DFT results

Compound & Space group & Case & Functional & Magnetic moment [μB/atom] \\
\hline
Gd$_2$AuSn$_4$ & P-4m2 & uniaxially strained by +2.4% along [100] & revPBE & 2.04 \\
Mn3Co3Sn2 & P-4m2 & - & WC & 1.49 \\
TaVSe$_5$ & Pm & - & PBE & 0.10 \\
CoCO3 & R-3c & spins ferromagnetic & WC & 0.60 \\
TaMoO4 & P21/c & +2.25% shear strain between [001] and [010] & PBE & 0.49 \\
FeAl & Pm-3m & +1.6% biaxial strain in the (001) plane & PBE & 0.36 \\
MnRuPt$_2$Ni$_4$ & Pmm2 & - & PBE & 0.99 \\
SrFe$_5$O$_8$ & P4/m & - & PBE+U & 0.00 \\
FeBiCl & Pmn2$_1$ & - & PBE & 0.81 \\
MnP-type FeAs & Pnma & -3% biaxial strain in the (001) plane & PBEsol & 0.00 \\
LiCoMn$_2$O$_6$ & C2/m & - & PBE+U & 0.00 \\
Sm$_2$YCdZn$_4$ & R-3m & uniaxially strained by -1% along [0001] & PBE & 1.50 \\
FePtPdNi & Pmm2 & (001) biaxial strain, ε = +3.6% & PBE & 1.13 \\
CaCo$_2$PAs & I4mm & - & LDA & 0.21 \\
Ca$_2$FeRh$_4$C$_4$ & Fmmm & - & PBE & 0.04 \\
Mn$_6$Mg$_2$CN & P4/mmm & - & PBE & 0.99 \\
MnWAl$_2$ & P4/mmm & - & PBEsol & 0.60 \\
Sr2RuNbO6 & P4/mmm & +2% uniaxial strain along [001], other dimensions held & PBEsol & 0.09 \\
MnCoPdNi & Pmm2 & (001) biaxial strain, ε = -1% & PBE & 1.59 \\
HfTiVN$_3$ & C2/c & - & LAK & 0.29 \\
Co$_5$PtNi$_4$ & P3m1 & - & r²SCAN+rVV10 & 1.25 \\
Fe$_2$Co$_4$InAl & R-3m & - & PBE & 1.26 \\
SrFeNO$_2$ & P4/mmm & +2% biaxial strain in (001), no Poisson relaxation & PBE & 0.42 \\
Co$_5$Ag$_6$Au & P3m1 & - & BLYP & 0.73 \\